DFT results

Formula, Symmetry, Functional, Result
CaAgTeCl, "R-3m, rhombohedral", PET-OMat-S+D3(BJ) (machine-learned potential), stiffness matrix element C44 10.31 GPa; isotropic Poisson ratio (VRH) 0.381
MgLu2IrO6 (magnesium lutetium iridium oxide), "R-3, rhombohedral", SevenNet-l3i5 (machine-learned potential), stiffness matrix element C44 39.92 GPa; isotropic Poisson ratio (VRH) 0.311; longitudinal sound speed in the polycrystalline material 4.426 km/s; polycrystalline transverse sound velocity 2.316 km/s; θD from the mean sound velocity 336.2 K
Y3CuGa2Al3 intermetallic, "P-62m, hexagonal", PET-OMAD-S (machine-learned potential), stiffness matrix element C44 74.64 GPa; isotropic Poisson ratio (VRH) 0.219; longitudinal sound speed in the polycrystalline material 5.354 km/s; polycrystalline transverse sound velocity 3.212 km/s; θD from the mean sound velocity 394.6 K
Mg4Rh4PbSi3 (magnesium rhodium lead silicide), "I4mm, tetragonal", PET-MAD-S 1.6 (machine-learned potential), stiffness matrix element C44 28.01 GPa; isotropic Poisson ratio (VRH) 0.304; longitudinal sound speed in the polycrystalline material 4.851 km/s; polycrystalline transverse sound velocity 2.575 km/s; θD from the mean sound velocity 330.7 K
ScPdCuSn, F-43m, HSE06, stiffness matrix element C44 69.70 GPa; isotropic Poisson ratio (VRH) 0.366
BaRhCoAs2 (barium rhodium cobalt arsenide), "I-4m2, tetragonal", PET-OMat-S (machine-learned potential), stiffness matrix element C44 31.18 GPa; isotropic Poisson ratio (VRH) 0.315; longitudinal sound speed in the polycrystalline material 3.698 km/s; polycrystalline transverse sound velocity 1.923 km/s; θD from the mean sound velocity 232.2 K
Ta3Nb2CN4, "P3m1, trigonal", SevenNet-l3i5 (machine-learned potential), stiffness matrix element C44 152.1 GPa; isotropic Poisson ratio (VRH) 0.278; longitudinal sound speed in the polycrystalline material 6.890 km/s; polycrystalline transverse sound velocity 3.823 km/s; θD from the mean sound velocity 568.0 K
CaLaAgGa, F-43m, HSE06, stiffness matrix element C44 32.79 GPa; isotropic Poisson ratio (VRH) 0.285; longitudinal sound speed in the polycrystalline material 3.783 km/s; polycrystalline transverse sound velocity 2.074 km/s; θD from the mean sound velocity 230.7 K
MgCdZn2O4 (magnesium cadmium zinc oxide), "P-42m, tetragonal", PET-MAD-S 1.6+D3(BJ) (machine-learned potential), stiffness matrix element C44 52.96 GPa; isotropic Poisson ratio (VRH) 0.387; longitudinal sound speed in the polycrystalline material 5.686 km/s; polycrystalline transverse sound velocity 2.442 km/s; θD from the mean sound velocity 352.6 K
LiCuGa2Se4, I-4, PET-MAD-S 1.6 (machine-learned potential), stiffness matrix element C44 32.05 GPa; isotropic Poisson ratio (VRH) 0.296; longitudinal sound speed in the polycrystalline material 4.112 km/s; polycrystalline transverse sound velocity 2.215 km/s; θD from the mean sound velocity 260.7 K
PdAuIn2 intermetallic, "Fm-3m, cubic", BEEF-vdW, stiffness matrix element C44 15.40 GPa; isotropic Poisson ratio (VRH) 0.444; longitudinal sound speed in the polycrystalline material 2.836 km/s; polycrystalline transverse sound velocity 0.899 km/s; θD from the mean sound velocity 112.3 K
La2Zn3 intermetallic, "P-3m1, trigonal", PBEsol, stiffness matrix element C44 35.88 GPa; direction-averaged Drude plasma frequency 3.717 eV; in-plane Drude plasma frequency 3.498 eV; mean ρ0 × λ over crystal directions 16.53 10⁻¹⁶ Ω m²; basal-plane ρλ 17.22 10⁻¹⁶ Ω m²; c-axis resistivity–mean free path product 15.31 10⁻¹⁶ Ω m²
GaBP2, "P3m1, trigonal", PBEsol, stiffness matrix element C44 62.09 GPa; isotropic Poisson ratio (VRH) 0.231; empirically predicted hardness HV 10.88 GPa; longitudinal sound speed in the polycrystalline material 7.364 km/s; polycrystalline transverse sound velocity 4.356 km/s; θD from the mean sound velocity 575.2 K
HfVW intermetallic, "P3m1, trigonal", MACE-MPA-0 (machine-learned potential), stiffness matrix element C44 60.93 GPa; isotropic Poisson ratio (VRH) 0.385
Cs4KCuO2Te, "P4/mmm, tetragonal", MACE-MPA-0+D3(BJ) (machine-learned potential), stiffness matrix element C44 8.53 GPa; isotropic Poisson ratio (VRH) 0.304; longitudinal sound speed in the polycrystalline material 3.006 km/s; polycrystalline transverse sound velocity 1.596 km/s; θD from the mean sound velocity 161.8 K
ordered ZnTe0.25S0.75, "P6_3mc, hexagonal", PET-OMat-S (machine-learned potential), stiffness matrix element C44 23.51 GPa; maximum phonon frequency at Γ (simulation cell) 297.7 cm⁻¹; mixing energy relative to ZnS and ZnTe in the P63mc structure 37.09 meV per atom; isotropic Poisson ratio (VRH) 0.295; longitudinal sound speed in the polycrystalline material 4.612 km/s; polycrystalline transverse sound velocity 2.488 km/s
CsAgC2 (cesium silver carbide), "P4/mmm, tetragonal", B3LYP+SOC, stiffness matrix element C44 1.46 GPa; isotropic Poisson ratio (VRH) 0.294
AuCuIn2Te4, I-4, PBEsol, stiffness matrix element C44 25.40 GPa; isotropic Poisson ratio (VRH) 0.340; longitudinal sound speed in the polycrystalline material 3.345 km/s; polycrystalline transverse sound velocity 1.649 km/s; θD from the mean sound velocity 175.4 K
TaW7 intermetallic, "P4/mmm, tetragonal", EAM (force field), stiffness matrix element C44 150.2 GPa; isotropic Poisson ratio (VRH) 0.288; longitudinal sound speed in the polycrystalline material 5.068 km/s; polycrystalline transverse sound velocity 2.763 km/s; θD from the mean sound velocity 363.7 K
Cs2La2SSe3, "P3m1, trigonal", PET-MAD-S 1.6 (machine-learned potential), stiffness matrix element C44 19.40 GPa; isotropic Poisson ratio (VRH) 0.244; longitudinal sound speed in the polycrystalline material 3.568 km/s; polycrystalline transverse sound velocity 2.075 km/s; θD from the mean sound velocity 209.4 K
Mg3Zn2Se5, I-4m2, SevenNet-l3i5 (machine-learned potential), stiffness matrix element C44 23.53 GPa; isotropic Poisson ratio (VRH) 0.340; longitudinal sound speed in the polycrystalline material 4.226 km/s; polycrystalline transverse sound velocity 2.082 km/s; θD from the mean sound velocity 235.9 K
Nb2Mo3N5, P-6m2, PET-MAD-S 1.6 (machine-learned potential), stiffness matrix element C44 113.4 GPa; isotropic Poisson ratio (VRH) 0.272; longitudinal sound speed in the polycrystalline material 7.103 km/s; polycrystalline transverse sound velocity 3.973 km/s; θD from the mean sound velocity 602.9 K
MgY2GeO6, "R-3, rhombohedral", SevenNet-l3i5 (machine-learned potential), stiffness matrix element C44 45.46 GPa; isotropic Poisson ratio (VRH) 0.307; longitudinal sound speed in the polycrystalline material 6.048 km/s; polycrystalline transverse sound velocity 3.190 km/s; θD from the mean sound velocity 471.7 K
PdPbF6 (palladium lead fluoride), "R-3, rhombohedral", PET-MAD-S 1.6+D3(BJ) (machine-learned potential), stiffness matrix element C44 17.10 GPa; isotropic Poisson ratio (VRH) 0.352; longitudinal sound speed in the polycrystalline material 2.609 km/s; polycrystalline transverse sound velocity 1.246 km/s; θD from the mean sound velocity 169.3 K